Q: What does PBEsol+DMFT give for gersdorffite-P213 (nickel arsenic sulfide)?
A: The largest screened d-shell local moment in the paramagnetic phase is 0.132 μ_B and the highest instantaneous on-site magnetic moment of the d electrons is 1.055 μ_B.

Q: What does MACE-MPA-0 (machine-learned potential) give for Al3Mn2Ni [P4/mmm]?
A: The mean atomic volume is 12.9 A^3/atom.

Task: estimate the vdW-DF result for Cr2O6Y [P-31m].
Answer: mean density of states in a window of roughly ±0.4 eV centred on E_F 0.442 states/eV per atom, spin polarisation near the Fermi level 99.98 % and maximum atom-resolved spin moment 1.545 μ_B

Q: What does HSE06 give for a 2D slab of HfPt2S3Se3 (remark: doubtful)?
A: The electron affinity is 4.67 eV.

Task: estimate the r2SCAN result for the (100) surface of TiMnSb [P4/nmm] (8.1 Å film) (remark: doubtful).
Answer: mean density of states in a window of roughly ±0.2 eV centred on E_F 0.508 states/eV per atom, spin polarisation near the Fermi level 14.30 % and maximum atom-resolved spin moment 2.532 μ_B

Q: What does HISS give for a (010) slab of CdMgTe3Zn (~9 Å thick, indexed on the ordered crystal's axes)?
A: The calculated VBM–CBM gap is 3.16 eV.

Q: What does HSE06 give for AlGaHgSe2Te2 [C2]?
A: The E_mix (ref. HgGa2Se2Te2 and HgAl2Se2Te2, both C2) is 1.504 meV atom⁻¹.

Task: estimate the GW (G0W0@r²SCAN) result for CuLaS3Sr [Cmcm].
Answer: median optical transition energy E_med 6.572 eV

Task: estimate the r2SCAN result for the point defect Zn_Sn in Rh2SnY [P4/mmm] (on 1 of 8 sublattice sites).
Answer: substitution energy E_sub -0.04 eV

Q: What does rVV10 give for the point defect P_Se (site 1 of 4) in HfPt4S2Se8 [P-3m1] (3.12% P doping)?
A: The mean density of states in a window of roughly ±0.4 eV centred on E_F is 0.221 states/eV per atom.

Task: estimate the MVS result for Co8IrRhRu4 [Pm] (remark: doubtful: the run may have ended in a false, metastable or unconverged electronic or spin state).
Answer: total magnetic moment per atom 1.19 μB/atom

Q: What does PBEsol give for Sc2AsSe [R-3m]?
A: The mean density of states in a window of roughly ±0.2 eV centred on E_F is 0.407 states/eV per atom, the Fermi velocity averaged over the Fermi surface is 5.788 10⁵ m/s, the VRH shear modulus G is 56.96 GPa, the polycrystalline Young's modulus (Hill) is 141.0 GPa, the c11 is 163.3 GPa and the c12 is 46.40 GPa.

Q: What does rev-vdW-DF2 give for BrClH4La2 [P2/m]?
A: The orientationally averaged effective hole mass (harmonic average) is 0.562 m0 and the E_mix (ref. LaH2Br and LaH2Cl, both R-3m) is 0.625 meV atom⁻¹.

Task: estimate the HSE06@PBE result for tetragonal cesium perrhenate (001) [I41/amd] (thickness t = 7.3 Å).
Answer: electron affinity 2.42 eV

Task: estimate the PBEsol result for HfPdSi [P21/m].
Answer: mean density of states in a window of roughly ±0.4 eV centred on E_F 0.313 states/eV per atom

Task: estimate the PBEsol result for LaMg4Sr [F-43m].
Answer: mean density of states in a window of roughly ±0.4 eV centred on E_F 0.845 states/eV per atom

Q: What does PBEsol+DMFT give for Co substituting for Fe in Ta3FeS6 [P6322] (1 in 4)?
A: The largest screened d-shell local moment in the paramagnetic phase is 0.790 μ_B and the highest instantaneous on-site magnetic moment of the d electrons is 1.577 μ_B.

Q: What does optB88-vdW give for C3Nb2VW (11-20) [R3m] (thickness t = 6.1 Å) (remark: doubtful: it includes the strain energy of another functional's geometry)?
A: The surface formation energy is 3.03 J m-2.

Task: estimate the PBEsol result for Zr substituting for Ta (site 3 of 4) in Ta2WAlC2 [P3m1] (1 in 16) (remark: doubtful: the cells may differ in a second way, such as a distortion that only some of them made, so their differences needn't come from the stated change).
Answer: substitution energy E_sub -0.54 eV

Task: estimate the HSE06 result for BiCs2F6 [Fm-3m].
Answer: mean density of states in a window of roughly ±0.2 eV centred on E_F 0.522 states/eV per atom

Q: What does PBEsol give for the point defect Y_Tb in cubic Laves phase terbium dialuminide (25% Y doping)?
A: The lattice parameter a is 7.785 Å, the average distance from the dopant site to its 16 nearest neighbors is 3.268 Å and the lattice volume change on a per-atom basis is 0.412 %.

Task: estimate the PET-MAD-S 1.6 (machine-learned potential) result for CdPd3Y3Zn2 [Amm2].
Answer: mean atomic volume 20.2 A^3/atom

Q: What does SG4 give for Ta3In [P4/mmm]?
A: The mean density of states in a window of roughly ±0.2 eV centred on E_F is 0.556 states/eV per atom, the Fermi velocity averaged over the Fermi surface is 3.753 10⁵ m/s, the VRH shear modulus G is 81.97 GPa, the polycrystalline Young's modulus (Hill) is 211.9 GPa, the c11 is 255.7 GPa and the c12 is 153.1 GPa.

Task: estimate the PBEsol result for a neutral Au vacancy in BaAu6Si8 [R-3] (30-atom cell, from the pure elements).
Answer: ΔE_f 1.24 eV

Q: What does TASK give for thallium bromide (10-10) [P63/mmc] (thickness t = 11.6 Å)?
A: The VBM depth below vacuum is 5.29 eV.

Task: estimate the SOGGA result for AgAl4Mg2Pd3 [P1].
Answer: mean density of states in a window of roughly ±0.4 eV centred on E_F 0.322 states/eV per atom and E_mix (ref. MgAg2Al2 and MgPd2Al2, both C2/m) -8.202 meV atom⁻¹

Q: What does HSE06 give for the point defect Al_Sb× (site 4 of 4) in ordered In0.875Al0.125Sb [Amm2] (simulation box of 32 atoms)?
A: The calculated largest E_g near the Fermi energy is 0.271 eV and the calculated E_LUMO − E_HOMO is 0.000 eV.

Q: What does PBEsol give for the point defect V_Pd× (site 4 of 5) in MnPd12Sb3 [P4/mmm] (simulation box of 32 atoms)?
A: The mean density of states in a window of roughly ±0.4 eV centred on E_F is 0.458 states/eV per atom, the spin polarisation near the Fermi level is -1.86 %, the total magnetic moment per cell is 9.631 μ_B and the maximum atom-resolved spin moment is 4.093 μ_B.

Q: What does PBEsol give for ferric arsenate [Pmn21] (remark: not the ground state)?
A: The total magnetic moment per atom is 0.83 μB/atom.

Task: estimate the r2SCAN result for Cd6NiPtAu4 [I4/mmm].
Answer: mean density of states in a window of roughly ±0.4 eV centred on E_F 0.337 states/eV per atom and E_mix (ref. Cd3PtAu2 and Cd3NiAu2, both P4/mmm) -0.706 meV atom⁻¹

Q: What does PET-OMat-S (machine-learned potential) give for C2Ge4SiSn [Pm] (remark: doubtful: the cell and its end members may not have kept one structure)?
A: The E_mix (ref. SnSi5C2 and SnGe5C2, both Pmm2) is -3.842 meV atom⁻¹.

Task: estimate the rev-vdW-DF2 result for the (100) surface of Mg2Ir2Si [P4/mbm] (9.1 Å film).
Answer: work function φ 4.19 eV